DFT results

HSE06 hybrid DFT gives substitutional rubidium on the strontium site (12-fold site) in n = 2 Ruddlesden–Popper Ti₂Sr₃O₇ (1/6 substitution) a calculated maximum bandgap in the neighbourhood of the Fermi energy of 2.651 eV, a calculated E_LUMO − E_HOMO of 0.000 eV, a total spin moment per cell of 1 μB and a maximum site-projected spin moment of 0.414 μB. In experiments on undoped Ti2Sr3O7 (layered perovskite, I4/mmm), the band gap is 3.2 eV.
DFT (PBEsol) predicts that TaInO₄ (space group No. 109) has a calculated maximum bandgap in the neighbourhood of the Fermi energy of 2.648 eV and a calculated E_LUMO − E_HOMO of 2.648 eV.
HSE06 hybrid DFT predicts that Ta substituting for Mo in ZrMo2O8 (space group C2/m) (1 in 8) (remark: doubtful: the cells may differ in a second way, such as a distortion that only some of them made, so their differences needn't come from the stated change) has a calculated maximum bandgap in the neighbourhood of the Fermi energy of 2.474 eV and a calculated E_LUMO − E_HOMO of 2.474 eV.
HSE06 hybrid DFT gives Ga₆P₃AsSb₂ (space group No. 156) a calculated maximum bandgap in the neighbourhood of the Fermi energy of 0.288 eV and a calculated E_LUMO − E_HOMO of 0.288 eV.